Calculations on a defect pair of hydrogen in an interstitial position and a substitutional tin dopant (H$_\text{i}$–Sn$_\text{Ge}$) in diamond-cubic germanium (at the measured lattice, charge -1, atom: Ge with 1 H at 1.66 Å, 3 Ge at 2.43 Å and 1 Sn at 2.81 Å, 1.7 Å from the defect) with r²SCAN yield a Bader charge of Ge (ground state) of 0.23 e and a change in the Bader charge of Ge (from the perfect crystal) of 0.23 e.